ferroelectric LiTaO3 [R3c]
functional: DFT-HSE06
calculated least direct gap: 5.49 eV
observed: smallest direct gap = 4.9 eV (298 K)

Cs4Tl2O [R-3m], (11-20) surface
functional: DFT-r2SCAN
work function: 2.09 eV

LiNi3O4 [C2/m]
functional: Boltzmann equation in r2SCAN+U
remark: without scattering by spins
ratio of the best direction's lattice thermal conductivity to the worst's at 300 K by the Boltzmann equation in r2SCAN+U: 1.29
lattice thermal conductivity in its worst direction at 300 K by the Boltzmann equation in r2SCAN+U: 9.32 W/(m K)
mean lattice thermal conductivity at 300 K by the Boltzmann equation in r2SCAN+U: 10.76 W/(m K)

Li2Pd [P6/mmm]
functional: r2SCAN+rVV10
energy of formation: -0.31 eV/atom

Na2PdP [Cmcm]
functional: DFT-r2SCAN
contrast of the reflectance between polarisations at 633 nm: 31 points

Ge2Te3 [C2]
functional: HSE06+D3
calculated band gap: 1.10 eV

Y2Sc2Tl2O [I4/mmm]
functional: Boltzmann equation in r2SCAN
share of the lattice thermal conductivity that is tunnelling between modes at 300 K by the Boltzmann equation in r2SCAN: 1.41 %
mean width of the phonons, as a share of their frequency, at 300 K by the Boltzmann equation in r2SCAN: 1.46 %

RaNb7O9 [P4/mmm]
functional: DFT-r2SCAN
shear modulus: 132 GPa
Young's modulus: 328 GPa

Sr3PtZn3 [C2/m], (100) surface
functional: DFT-r2SCAN
surface energy: 0.62 J/m2

β-chromium(II) diphosphate
functional: r2SCAN+U
density: 3.57 g/cm³
energy above competing phases: 45 meV/atom

Mg2InPN4 [Pmn21]
functional: DFT-r2SCAN
density: 4.38 g/cm³
energy above competing phases: 8 meV/atom
cohesive energy: 4.41 eV/atom

CdGaAsS [R3m]
functional: DFT-HSE06
calculated least direct gap: 1.39 eV